Calculated properties

(110)-oriented ordered In1.75Ga0.25O3 surface in C2/c, InO2 termination above Ga2O2 and, on the other side, InO3 termination above 2 In; r2SCAN meta-GGA; averaged surface energy E_surf: 1.31 J m⁻²; energy of filled surface states above the top of the valence band: 0.44 eV; directionally averaged mean tensile surface stress f: 1.4 N/m
Ca4TiN4 in P-1, point defect V_Ti; r2SCAN with HSE06 band edges; number of unpaired electrons per defect of charge +4: 0.00; number of unpaired electrons per defect of charge +3: 1; number of unpaired electrons per defect of charge +2: 0.00; number of unpaired electrons per defect of charge +1: 1; number of unpaired electrons per defect of charge 0: 0.00; number of unpaired electrons per defect of charge -1: 1
CaCr2Al20 in Fd-3m, (100) surface, ending in Ca (out of CaAl4) over 4 Al; r2SCAN meta-GGA; work function φ: 3.6 eV
(111)-oriented SrAg2V4O12 surface in P4/nbm, 2 O (out of 3 O) termination above a half-occupied layer of Ag, 2 O, O (out of 3 O) and 4 V; r2SCAN meta-GGA; energy of filled surface states above the top of the valence band: 0.18 eV; scalar surface stress ½ Tr f (positive if tensile): 0.1 N/m
keatite (silica), (101) surface, SiO termination above O; r2SCAN meta-GGA; outward shift δz of outer Si atoms with respect to mid-slab: -0.46 Å; outward shift δz of outer O atoms with respect to mid-slab: -0.23 Å
(001)-oriented LaMgSi2 surface in I41/amd, 2 Mg termination above Si; r2SCAN meta-GGA; work function φ: 3.9 eV
(101)-oriented SnSbSe3 surface in P21/m, Sb termination above Se; r2SCAN+rVV10; work function φ: 4.9 eV
corundum-type gallium oxide, point defect V_O; r2SCAN with HSE06 band edges (remark: further charges may be stable); emission linewidth at 300 K for hole capture by the 0 charge state: 0.70 eV
NbSe0.5S1.5 in P63/mmc, randomly mixed alloy; r2SCAN+rVV10; formation enthalpy: -1.2 eV atom⁻¹
(01-1)-oriented Na2Cu2Si4O11 surface in P-1, Cu termination above NaO; r2SCAN meta-GGA; outward shift δz of outer Cu atoms with respect to mid-slab: -0.64 Å
Al7BN8 in Cm, point defect Cr_Al, site 4b at 0.34 0.24 0.17; DD-RSH-CAM; (+2/+3) charge transition level above the VBM: 0.04 eV; (+2/+3) charge transition level below the CBM: 5.92 eV; (+1/+2) charge transition level above the VBM: 0.98 eV; (+1/+2) charge transition level below the CBM: 4.98 eV; (0/+1) charge transition level above the VBM: 2.10 eV; (0/+1) charge transition level below the CBM: 3.86 eV
monoclinic HfO2 in P21/c, S on O's site next to Sc on Hf's site; PBE0 (remark: the host may rearrange around S_O–Sc_Hf(+7); S_O–Sc_Hf(+7) may not be converged; S_O(+8) may not be converged; a level of S_O–Sc_Hf may be missing); E_bind for S_O^{+8} + Sc_Hf^{-1} ⇌ (S_O-Sc_Hf)^{+7} (positive means attraction): 2.38 eV
magnesium oxide (MgO) in Fm-3m, Sc_Mg-Sc_Mg; HSE06 hybrid DFT; (+1/+2) charge transition level above the VBM: 5.12 eV; (+1/+2) charge transition level below the CBM: 1.42 eV; (0/+1) charge transition level above the VBM: 6.06 eV; (0/+1) charge transition level below the CBM: 0.49 eV
K3BAs2 in C2/c, point defect V_As, in the growth that favours it most; r2SCAN+rVV10 with HSE06 band edges (remark: further charges may be stable); E_form at the VBM (q = +1): 1.05 eV
Na5Hf2F13 in C2/m, point defect H_i; HSE06 hybrid DFT; (−1/+1) charge transition level above the VBM: 6.05 eV; (−1/+1) charge transition level below the CBM: 2.97 eV
IGZO (InGaZnO4) in P2/m, Sn_In-V_In, an ordered alloy; PBE0 (remark: the host may rearrange around Sn_In–v_In(+1); the host may rearrange around v_In(0)); E_bind for Sn_In^{+1} + V_In^{0} ⇌ (Sn_In-V_In)^{+1} (positive means attraction): 0.24 eV